individual Zn atom on the (100) surface of Pd by PBEsol => distance to the nearest Pd atom (at its lowest site) 2.48 Å, height above the clean surface's outermost atom (at its lowest site) 1.49 Å, Bader charge (at its lowest site) 0.40 e, magnitude of its Hirshfeld spin moment (at its lowest site) 0.00 μB